{"formula": "monoclinic ZrO2", "sg": "P21/c", "case": "Ge on Zr's site next to Mg on Zr's site, charge -1, spin 1/2, about C1 symmetry, nucleus: Ge with 6 O at 1.85 to 2.04 Å, part of the defect, 1.85 Å from the atom with the most spin", "xc": "DD-PBE0 on HSE06 geometries", "remark": "this charge is never the stable one; the isotropic part lacks core polarization", "isotropic ⁷³Ge hyperfine constant [MHz]": 8.35, "⁷³Ge dipolar hyperfine constant T (A∥ = a_iso + 2T) [MHz]": 0.22}
{"formula": "zinc-blende Si0.5Ge0.5", "case": "Au_Si, an ordered alloy, charge +1, spin 1, about C1 symmetry, nucleus: Ge with 3 Si at 2.39 to 2.40 Å and 1 Au at 2.50 Å, 2.5 Å from the atom with the most spin", "xc": "r²SCAN on HSE06 geometries", "remark": "the ground state is unsure; the isotropic part lacks core polarization", "isotropic ⁷³Ge hyperfine constant [MHz]": -18.0, "⁷³Ge dipolar hyperfine constant T (A∥ = a_iso + 2T) [MHz]": -6.42}
{"formula": "diamond-cubic Ge", "case": "(In_Ge + V_Ge) complex, at the measured lattice, charge -2, spin 1/2, about C2h symmetry, nucleus: Ge with 4 Ge at 2.45 to 2.48 Å, 4.16 Å from the atom with the most spin, mean of 4 alike", "xc": "PBEsol on HSE06 geometries", "remark": "probably depends on the cell's size; sensitive to the k-mesh; the isotropic part lacks core polarization", "isotropic ⁷³Ge hyperfine constant [MHz]": -1.69, "⁷³Ge dipolar hyperfine constant T (A∥ = a_iso + 2T) [MHz]": -0.64}
{"formula": "rutile GeO2", "sg": "P4_2/mnm", "case": "W_Ge, charge +1, spin 1/2, about D2h symmetry, nucleus: Ge with 6 O at 1.87 to 1.94 Å, 3.47 Å from the atom with the most spin, mean of 4 alike", "xc": "DD-PBE0 on HSE06 geometries", "remark": "the isotropic part lacks core polarization", "isotropic ⁷³Ge hyperfine constant [MHz]": -11.4, "⁷³Ge dipolar hyperfine constant T (A∥ = a_iso + 2T) [MHz]": -0.42}
{"formula": "sapphire (Al2O3)", "case": "(C_Al + Ge_Al) complex, charge +1, spin 1/2, about C3 symmetry, nucleus: Ge with 6 O at 1.85 to 1.93 Å, part of the defect, 3.6 Å from the atom with the most spin", "xc": "PBEsol on HSE06 geometries", "remark": "the isotropic part lacks core polarization", "isotropic ⁷³Ge hyperfine constant [MHz]": -1.13, "⁷³Ge dipolar hyperfine constant T (A∥ = a_iso + 2T) [MHz]": -0.05}
{"formula": "wurtzite GaN", "sg": "P63mc", "case": "Ge on Ga's site next to Li on Ga's site, charge +1, spin 1, about C1 symmetry, nucleus: Ge with 4 N at 1.83 to 1.90 Å, part of the defect, 3.87 Å from the atom with the most spin", "xc": "HSE06", "remark": "the isotropic part lacks core polarization", "isotropic ⁷³Ge hyperfine constant [MHz]": 0.37, "⁷³Ge dipolar hyperfine constant T (A∥ = a_iso + 2T) [MHz]": -0.04}
{"formula": "wurtzite AlN", "case": "(B_Al + Ge_Al) complex, charge 0, spin 1/2, about C1 symmetry, nucleus: Ge with 4 N at 1.95 to 2.08 Å, part of the defect and with the most spin", "xc": "DD-PBE0 on HSE06 geometries", "remark": "this charge is never the stable one; the isotropic part lacks core polarization", "isotropic ⁷³Ge hyperfine constant [MHz]": -574, "⁷³Ge dipolar hyperfine constant T (A∥ = a_iso + 2T) [MHz]": -8.66}
{"formula": "hexagonal La2O3", "case": "(Ge_La + Ge_La) complex, charge +1, spin 1/2, about C1 symmetry, nucleus: Ge with 3 O at 1.80 to 1.87 Å, part of the defect and with the most spin", "xc": "DD-PBE0 on HSE06 geometries", "remark": "this charge is never the stable one; the isotropic part lacks core polarization", "isotropic ⁷³Ge hyperfine constant [MHz]": -613, "⁷³Ge dipolar hyperfine constant T (A∥ = a_iso + 2T) [MHz]": -19.1}